Computed values

## Ni atom inserted into amorphous Hf2Si2O5N2, charge -1, mean over cells' lowest sites
r2SCAN meta-GGA results
remark: this method missed its lab check; a learned potential made the glass
shortest interatomic distance from Ni: 1.96 angstrom

## Ni atom inserted into amorphous Y2Si2O7, charge +1, mean over cells' lowest sites
r2SCAN meta-GGA results
remark: this method missed its lab check; a learned potential made the glass
shortest interatomic distance from Ni: 1.98 angstrom

## hexagonal GaN (gallium mononitride) (space group P6_3mc), interstitial nickel at an a-type threading edge dislocation (TED), Burgers vector 1/3⟨11-20⟩, line along [0001], glide plane (1-100), core structure: 5/7 ring, one defect per 10.4 Å of line
r2SCAN meta-GGA results
remark: an electronic state is unsure
shortest bond length of Ni at the dislocation core in the 0 charge state: 1.82 angstrom
Loewdin partial charge of the nickel atom at the dislocation core, for overall defect charge 0: 0.90 e
distance of the lowest-energy site from the dislocation core centre, charge state 0: 0.5 angstrom
excess Voronoi volume of its most stable site in the clean dislocation core, for charge state 0: 4.8 %

## cubic Si (elemental silicon) (space group Fd-3m), Ni_Si at the 60° perfect dislocation, Burgers vector 1/2⟨110⟩, line along ⟨110⟩, glide plane (111), core structure: glide set, with a 5/7 ring and its core atoms paired along the line, one defect per 15.4 Å of line
r2SCAN meta-GGA results
d_min(Ni–X) in bulk, X = any neighboring atom, charge state -1: 2.25 angstrom
q_Löwdin(Ni), bulk, defect charge -1: 0.61 e
Hirshfeld moment on the Ni atom in the bulk crystal (q = -1): 1.00 Bohr magnetons